{"formula": "manganese cobalt germanide MnCo₅Ge₂", "sg": "P4/mmm, tetragonal", "case": "(112)-oriented surface", "xc": "DFT (r2SCAN)", "surface formation energy [J m⁻²]": 1.9}
{"formula": "TaW3O12(NO2)", "sg": "R-3m", "xc": "r²SCAN+U", "bulk modulus B [GPa]": 134}
{"formula": "Mo₄Ta₂C₃N₃", "sg": "Pmm2, orthorhombic", "case": "spin-orbit: if heavy", "xc": "the Boltzmann equation for a metal (on r²SCAN's electron-phonon coupling, with PBEsol's spin-orbit correction)", "ρ_ph(300 K) from r2SCAN with any SOC correction [micro-ohm cm]": 13.67, "r2SCAN electron-phonon resistivity at 300 K in the lowest-resistivity direction, including any SOC correction [micro-ohm cm]": 8.97, "resistivity anisotropy ρ_max/ρ_min (r2SCAN, with any spin-orbit correction)": 6.21, "electron MFP at 300 K (r²SCAN, incl. SOC correction if any) [nm]": 25.9, "electron transport relaxation time τ_tr at 300 K (Drude model, r2SCAN, incl. any SOC correction) [fs]": 46.4, "ρ(300 K) for 8 nm × 8 nm wire (r2SCAN, SOC-corrected where applicable) [micro-ohm cm]": 16.3}
{"formula": "Cd₂AsI", "sg": "I4̄2d, tetragonal", "xc": "r²SCAN+rVV10", "net magnetic moment μ [Bohr magnetons per atom]": 0.0}
{"formula": "Al₄Ge₂SiBS₄", "sg": "P3m1, trigonal", "case": "spin-orbit: if heavy", "xc": "isotropic Eliashberg theory in r²SCAN", "isotropic Eliashberg T_c (r2SCAN, SOC-corrected where applicable) [K]": 0.0}
{"formula": "AgAuI2", "sg": "C2/c", "xc": "HSEsol", "net magnetic moment μ [Bohr magnetons per atom]": 0.0}
{"formula": "indium tungsten oxide In₂WO₄", "sg": "P3̄m1, trigonal", "xc": "DFT (r2SCAN)", "calculated density [g cm⁻³]": 5.87, "E_hull (compound itself excluded from the hull) [meV/atom]": 138, "E_coh per atom [eV per atom]": 5.10}
{"formula": "hexagonal La₂O₃", "sg": "P3̄m1, trigonal", "xc": "r²SCAN with the gap of HSE06, with independent particles", "optical constant k of the film at 193 nm": 0.48, "Re(ñ) of the film at 193 nm": 2.79}
{"formula": "tin antimonide SnSb₂", "sg": "P4/nmm, tetragonal", "xc": "r²SCAN+rVV10, from the optical spectrum", "Drude plasma energy ħω_p [eV]": 7.90}
{"formula": "orthorhombic ScLaO₃", "sg": "Pnma, orthorhombic", "xc": "DD-RSH-CAM with spin-orbit coupling", "calculated E_g^dir − E_g (DD-RSH-CAM) [eV]": 0.00}
{"formula": "gadolinium gold oxide GdAu₃O₆", "sg": "C2/c, monoclinic", "xc": "hybrid DFT (HSE06)", "calculated band gap including spin-orbit coupling [eV]": 2.84}
{"formula": "SbSe₂", "sg": "P3̄m1, trigonal", "xc": "r²SCAN+rVV10", "net magnetic moment μ [Bohr magnetons per atom]": 0.0}
{"formula": "NaAlSn4Ge", "sg": "P1", "case": "temperature: 300, mass of: Na, mass: 39.0", "xc": "Boltzmann equation in r²SCAN+rVV10, with Na's mass set to 39", "share of κ_lat due to interband phonon tunnelling at 300 K (r2SCAN, Boltzmann equation, mass substitution on one element) [%]": 3.52, "r2SCAN BTE 4ph share of heat-carrying phonon scattering at T = 300 K with mass substitution on one element [%]": 12.8, "phonon mean free path at 50% cumulative lattice thermal conductivity at 300 K (BTE, r2SCAN, one element's mass changed) [nm]": 63.9, "lattice thermal conductivity along the a axis at 300 K from the Boltzmann transport equation in r2SCAN with the atomic mass of one element changed [W/(m·K)]": 1.58, "κ_l,b (300 K, BTE, r2SCAN, mass substitution on one element) [W/(m·K)]": 1.90, "r²SCAN Boltzmann transport lattice thermal conductivity κ_lat along c at 300 K with an artificial mass for one element [W/(m·K)]": 1.84}
{"formula": "zincblende SiC", "case": "temperature: 300, grain: 20", "xc": "Boltzmann equation in r²SCAN", "orientation-averaged phonon thermal conductivity at 300 K from r²SCAN Boltzmann transport calculations [W/(m·K)]": 491.70, "smallest principal value of the lattice thermal conductivity tensor at 300 K from the Boltzmann transport equation with r²SCAN [W/(m·K)]": 491.70, "ratio of maximum to minimum directional lattice thermal conductivity at 300 K from the Boltzmann transport equation with the r2SCAN functional": 1.00, "mean phonon Γ/ω at 300 K (r2SCAN BTE) [%]": 0.13, "relative coherence contribution to the lattice thermal conductivity at 300 K (BTE, r2SCAN) [%]": 0.66, "r²SCAN κ_l,avg at T = 300 K and grain size d = 20 nm [W/(m·K)]": 37.5, "observed": "thermal conductivity 490 W/(m K) (β (3C), single crystal, 300 K)"}
{"formula": "CuHgZnGaTe4", "sg": "I-4", "xc": "hybrid DFT (HSE06)", "calculated E_gap [eV]": 1.2}
{"formula": "Ca3Hf2O7", "sg": "Cmc21", "xc": "HSE06 with spin-orbit coupling", "valley splitting at the valence band maximum (HSE06) [meV]": 3, "HSE06+SOC band gap indirectness (E_dir − E_g) [eV]": 0.06}